DFT results

When tetragonal WCuAl₄ (space group P4/mmm) is calculated with r2SCAN, the (ρλ)_c is 15.68 10⁻¹⁶ Ω m².
When orthorhombic K₂CuBr (space group Cmcm) is calculated with SG4, the computed bandgap energy is 0.00 eV.
When orthorhombic Cs₂SeS₂ (space group Cmc2₁) is calculated with HSE06, the enthalpy of formation is -0.90 eV per atom.
When tetragonal Nb₄Co₃Ir (space group I4/mmm) (-4.5% [110] uniaxial strain, lateral dimensions fixed) is calculated with r2SCAN, the N(E) within ~0.2 eV of EF is 0.874 states/eV per atom, the strain energy is 26.39 meV/atom and the axial stress under uniaxial loading (tensile positive) is -13.37 GPa.
We ran PBEsol on orthorhombic ordered Ba₂Sb₀.₂₅As₀.₇₅ (space group Amm2) and found that its cell volume per atom is 37.1 A^3/atom.
We ran r²SCAN+D3(BJ) on NOF (space group P212121) (at 4.5 GPa) and found that its cell volume per atom is 10.9 A^3/atom.
When tetragonal LaScAs (space group P4/nmm) is calculated with PBEsol, the N(E) within ~0.2 eV of EF is 1.266 states/eV per atom, the arithmetic mean of the Voigt and Reuss shear moduli is 31.15 GPa, the Young's modulus E in the Hill approximation is 81.47 GPa, the C11 is 116.8 GPa, the C12 is 56.02 GPa and the C13 is 41.78 GPa.
When rhombohedral ordered Cd₀.₂₅Zn₀.₇₅Se (space group R3m) ((11-20) biaxial strain, ε = -2.4%) is calculated with Stillinger-Weber (force field), the cell volume per atom is 23.2 A^3/atom.